Calculated properties

With HSE06@PBE, we obtain for PbZrO3 (P4mm, #99) a theoretical band gap of 3.18 eV.
Calculations on Pb2SnTiO6 (Pmm2, #25) with HSE06 yield a theoretical band gap of 3.43 eV.
With PBE, we obtain for Au2PbGeSe4 (I-4, #82) a theoretical band gap of 0.20 eV.
With LAK, we obtain for HfPdS4 (P2/m, #10) a theoretical band gap of 0.55 eV.
Calculations on CdIn2SnO6 (P-6m2) (on the lattice of ZnIn2SnO6) with r²SCAN yield a theoretical band gap of 0.00 eV.
Calculations on ZrGeSi2O8 (P3m1) with PBE0 yield a theoretical band gap of 6.59 eV.
Calculations on NaLaZr2O6 (Amm2, #38) with HSEsol yield a theoretical band gap of 4.88 eV.
With GFN1-xTB (tight binding), we obtain for GaB7N8 (Imm2, #44) a theoretical band gap of 0.57 eV.
Calculations on Zr2SiGe (Pmmm, #47) (in the unit cell of Ti2SiGe) with r²SCAN yield a theoretical band gap of 0.00 eV.
With PBEsol, we obtain for ScInN2 (Amm2, #38) a theoretical band gap of 0.79 eV.
Calculations on theta-Al2Cu with LDA yield a theoretical band gap of 0.00 eV. Experimentally, Al2Cu (I4/mcm) has a band gap of 0 eV (Al2Cu type, a metal, no gap).
Calculations on SnGeS2 (Pmn2_1, #31) with PBEsol0 (remark: doubtful: the k-points may have missed a band edge, or a crossing of bands) yield a theoretical band gap of 1.84 eV.
Calculations on WMoO6 (Cmm2, #35) (+1.5% uniaxial strain parallel to [001]) with r²SCAN yield a theoretical band gap of 1.30 eV.
With HSE06, we obtain for Sc2PbHfO6 (R-3, #148) (3 GPa) a theoretical band gap of 4.42 eV.
Calculations on SrAgSF (P4/nmm, #129) with PBEsol+D3(BJ) yield a theoretical band gap of 1.44 eV.
Calculations on Mo6Cu7 (R-3m, #166) (ε_biax = +3% in the (0001) plane, all other strains zero) with PBEsol yield a theoretical band gap of 0.00 eV.